Calculated properties

Task: estimate the r²SCAN result for As substituting for Se (site 1 of 5) in Nb2W2S3Se5 (space group Pm) (1 in 10).
Answer: D(E) averaged from about 0.4 eV below to about 0.4 eV above E_F 0.427 states/eV per atom

Q: What does HSE12s give for a (110) slab of TaTlRa2O6 (space group Fm-3m) (6.0 Å film)?
A: The ionization potential is 6.48 eV.

Q: What does PBEsol give for Ca6AgGa5 (space group Cmmm)?
A: The volume per atom is 23.7 Å³ per atom.

Q: What does BLYP give for a neutral Zn-on-Sb antisite (8-fold site) in SrZnSb2 (space group I4/mmm) (40-atom cell, from the pure elements) (remark: doubtful: it includes the strain energy of another functional's geometry)?
A: The defect formation enthalpy ΔH_f is 0.05 eV.

Task: estimate the BEEF-vdW result for Ga substituting for Ge (6-fold site) in Al6Ge5 (space group R-3c) (1 in 30) (remark: doubtful: it includes the strain energy of another functional's geometry).
Answer: energy of substitution 0.31 eV

Q: What does r²SCAN give for Br substituting for Se (next to 3 Sn) in Sn3TaS4Se4 (space group P2/m) (1 in 8) (remark: doubtful: it includes the strain energy of another functional's geometry)?
A: The energy of substitution is -0.19 eV.

Q: What does PET-OMat-S (machine-learned potential) give for Hf6NiGa2 (space group P-62m)?
A: The E_form is -0.38 eV per atom.

Q: What does HISS give for Ca2ScOsO6 (space group P21/c) (remark: not the ground state)?
A: The largest atomic spin magnetic moment is 1.771 μB.

Task: estimate the PBEsol result for Hf3La4 (space group I4/mmm).
Answer: calculated band gap 0.00 eV

Q: What does PBEsol give for a (010) slab of PtBa2As2 (space group C2/m) (6.4 Å film)?
A: The D(E) averaged from about 0.2 eV below to about 0.2 eV above E_F is 0.427 states/eV per atom.

Q: What does PBEsol give for Cr2SbTe6 (space group P-31m) (remark: not the ground state; without LO-TO splitting)?
A: The highest Γ-point phonon frequency is 233 cm^-1.

Task: estimate the HSE03 result for a (11-20) film of Zr4CSb2As (about 7 Å thick).
Answer: calculated band gap 0.00 eV

Task: estimate the HSE12 result for Sc9SbGe6 (space group P-6) (close pair).
Answer: D(E) averaged from about 0.4 eV below to about 0.4 eV above E_F 0.428 states/eV per atom

Task: estimate the HSEsol result for InY4Se2S (space group I4/mmm).
Answer: bulk modulus 79 GPa

Task: estimate the PBEsol result for the (100) surface of GdFe2B2 (space group I4/mmm) (5.4 Å film).
Answer: D(E) averaged from about 0.2 eV below to about 0.2 eV above E_F 0.755 states/eV per atom, spin polarization ratio near the Fermi energy -36.74 % and largest atomic spin magnetic moment 6.917 μB

Task: estimate the r²SCAN result for the (001) surface of TiCuSb (space group I4/mmm) (6.7 Å film).
Answer: mean distance to the closest neighbouring atom 2.726 Å, extent of the slab's atomic coordinates along the surface normal 4.265 Å and closest atom–atom distance 2.697 Å

Q: What does MS-PBEl give for RuTiSrBaO6 (space group F-43m)?
A: The E_form is -2.44 eV per atom.

Task: estimate the PBEsol result for a (010) surface slab of IrBa3O6 (about 12 Å thick (on the ordered crystal's own axes)) (remark: not the ground state).
Answer: E_vac − E_F 3.62 eV

Task: estimate the PET-OMat-S (machine-learned potential) result for Au substituting for Hg (site 2 of 2) in Hg3BeTe4 (space group I-42m) (1 in 12).
Answer: energy of substitution 0.31 eV

Task: estimate the PBEsol result for a neutral W vacancy (site 1 of 5) in AlW5N6 (space group P3m1) (48-atom cell, from the pure elements).
Answer: defect formation enthalpy ΔH_f 1.95 eV

Q: What does HSEsol give for a (110) slab of PdKCsH2 (space group I4mm) (12.0 Å film)?
A: The calculated band gap is 1.89 eV.

Q: What does LDA give for AlGaAu2Ca (space group P4/nmm)?
A: The D(E) averaged from about 0.2 eV below to about 0.2 eV above E_F is 0.436 states/eV per atom.

Task: estimate the HSE06 result for the (110) surface of PtNiAl2 (space group Fm-3m) (6.3 Å film).
Answer: calculated band gap 0.00 eV

Task: estimate the OFR2 result for Cu substituting for Ru (site 3 of 3) in CoRu3Ca2B4 (space group P-4m2) (1 in 12) (remark: doubtful: it includes the strain energy of another functional's geometry).
Answer: energy of substitution 0.21 eV

Task: estimate the HSE06 result for a (010) slab of VMgO3 (space group Cmcm) (10.1 Å film).
Answer: surface energy σ 0.81 J/m²

Q: What does HSE06 give for the (10-10) surface of Ca2RuGa3 (space group P63/mmc) (9.5 Å film) (remark: doubtful: it includes the strain energy of another functional's geometry)?
A: The surface energy σ is 0.84 J/m².

Q: What does r²SCAN+rVV10 give for Nb substituting for W (next to 6 Se) in ordered W0.75Mo0.25Se0.75Te1.25 (space group P3m1) (1 in 9) (remark: doubtful)?
A: The M_tot per cell is 0.134 μB and the largest atomic spin magnetic moment is 0.035 μB.

Task: estimate the HISS result for a (010) slab of scandium(III) telluride (space group Immm) (17.3 Å film) (remark: doubtful: it includes the strain energy of another functional's geometry).
Answer: surface energy σ 0.28 J/m²

Q: What does rMS-RPBEl give for Ga2Al3O8 (space group C2/m) (remark: doubtful: it includes the strain energy of another functional's geometry)?
A: The E_form is -2.23 eV per atom.

Task: estimate the HSE06 result for Ba3Mg2 (space group P4/mmm).
Answer: calculated band gap 0.00 eV

Task: estimate the r²SCAN result for GaCuLaCa (space group F-43m).
Answer: volume per atom 24.5 Å³ per atom

Task: estimate the r²SCAN result for a (001) slab of Ga2Sr5 (space group C2/c) (8.1 Å film).
Answer: E_vac − E_F 2.69 eV